an O vacancy holding two H in amorphous In-Ga-Zn oxide (In:Ga:Zn = 1:1:4) | HSE06 (relaxed in HSE06) (remark: a learned potential made the glass; not checked against measurements) | std. dev. over sites of the min. single-hop barrier height, 2 H on metals → H on metal + OH, q = 0 0.18 eV | site-to-site standard deviation of the lowest H hopping barrier, metal-to-metal hops, q = 0 0.48 eV
a-In-Ga-O (In:Ga = 1:1) containing an H_i defect | DD-PBE0 (remark: a learned potential made the glass; not checked against measurements) | std. dev. over sites of the lowest single-hop barrier for the proton to move to another O, charge +1 0.29 eV
two H trapped at one O vacancy in amorphous In–Ga–O with an In:Ga cation ratio of 2:1 | HSE (remark: a learned potential made the glass; not checked against measurements; in r2SCAN it would probably ionise first at most sites) | site-to-site standard deviation of the lowest H hopping barrier, metal-to-metal hops, q = 0 0.48 eV
one H substituting for O in amorphous In-Ga-Zn oxide (In:Ga:Zn = 3:1:2) | HISS (remark: a learned potential made the glass; not checked against measurements; in r2SCAN it would probably ionise first at some sites) | site-to-site standard deviation of the minimum single-hop barrier from metal-bound H to a hydroxyl, q = +1 0.50 eV | site-to-site standard deviation of the lowest H hopping barrier, metal-to-metal hops, q = +1 0.54 eV
a-Ga-Zn-O (Ga:Zn = 1:1) containing an H_i defect | r²SCAN (remark: a learned potential made the glass; not checked against measurements; in r2SCAN it would probably ionise first at some sites) | site-to-site standard deviation of the lowest H hopping barrier, metal-to-metal hops, q = -1 0.41 eV
interstitial H in amorphous In-Zn oxide (In:Zn = 2:1) | HSE (remark: a learned potential made the glass; not checked against measurements) | std. dev. over sites of the lowest single-hop barrier for the proton to move to another O, charge +1 0.31 eV
vacant O site in low-density amorphous InGaZnO4 (mass density 4.75 g/cm³) | HISS (remark: a learned potential made the glass; not checked against measurements; in r2SCAN it would probably ionise first at most sites; a larger cell would probably lower r2SCAN's barrier at most sites) | σ over sites of the lowest single-hop barrier for vacancy migration, charge 0 0.65 eV
single H trapped at an O vacancy in amorphous In–Ga–O with an In:Ga cation ratio of 1:2 | HISS (remark: a learned potential made the glass; not checked against measurements) | site-to-site standard deviation of the lowest H hopping barrier, metal-to-metal hops, q = +1 0.81 eV | site-to-site standard deviation of the minimum single-hop barrier from metal-bound H to a hydroxyl, q = +1 0.25 eV
an O vacancy holding one H in amorphous In-Ga-Zn oxide (In:Ga:Zn = 1:3:2) | HSE (remark: a learned potential made the glass; not checked against measurements) | site-to-site standard deviation of the minimum single-hop barrier from metal-bound H to a hydroxyl, q = +1 0.21 eV | site-to-site standard deviation of the lowest H hopping barrier, metal-to-metal hops, q = +1 0.81 eV
V_O filled by two H in amorphous In-Ga-Zn-O, In:Ga:Zn = 10:1:1 | HSE06 (relaxed in HSE06) (remark: a learned potential made the glass; not checked against measurements; in r2SCAN it would probably ionise first at some sites; a larger cell would probably lower r2SCAN's barrier at most sites) | std. dev. over sites of the min. single-hop barrier height, 2 H on metals → H on metal + OH, q = 0 0.53 eV
V_O filled by two H in amorphous In-Ga-Zn-O, In:Ga:Zn = 1:3:6 | HISS (remark: a learned potential made the glass; not checked against measurements) | std. dev. over sites of the min. single-hop barrier height, 2 H on metals → H on metal + OH, q = 0 0.49 eV | site-to-site standard deviation of the lowest H hopping barrier, metal-to-metal hops, q = 0 0.31 eV
hydrogen interstitial (H_i) in a-In-Ga-Zn-O with In:Ga:Zn = 2:1:1 | r²SCAN (remark: a learned potential made the glass; not checked against measurements) | std. dev. over sites of the lowest single-hop barrier for the proton to move to another O, charge +1 0.27 eV
an O vacancy holding two H in amorphous In-Ga-Zn oxide (In:Ga:Zn = 4:1:1) | HSE06 (relaxed in HSE06) (remark: a learned potential made the glass; not checked against measurements; in r2SCAN it would probably ionise first at some sites) | site-to-site standard deviation of the lowest H hopping barrier, metal-to-metal hops, q = 0 0.30 eV
V_O filled by two H in amorphous In-Ga-Zn-O, In:Ga:Zn = 2:3:1 | HSE (remark: a learned potential made the glass; not checked against measurements) | std. dev. over sites of the min. single-hop barrier height, 2 H on metals → H on metal + OH, q = 0 0.61 eV
two H trapped at one O vacancy in amorphous In–Zn–O with an In:Zn cation ratio of 1:3 | HSE06 (relaxed in HSE06) (remark: a learned potential made the glass; not checked against measurements; in r2SCAN it would probably ionise first at some sites; a larger cell would probably lower r2SCAN's barrier at some sites) | std. dev. over sites of the min. single-hop barrier height, 2 H on metals → H on metal + OH, q = 0 0.32 eV
an O vacancy holding two H in amorphous In-Ga-Zn oxide (In:Ga:Zn = 1:1:2) | HSE06 (relaxed in HSE06) (remark: a learned potential made the glass; not checked against measurements; in r2SCAN it would probably ionise first at some sites) | site-to-site standard deviation of the lowest H hopping barrier, metal-to-metal hops, q = 0 0.39 eV | standard deviation across sites of the lowest single-step barrier for H2 formation from two metal-bound H atoms in charge state 0 0.36 eV | std. dev. over sites of the min. single-hop barrier height, 2 H on metals → H on metal + OH, q = 0 0.45 eV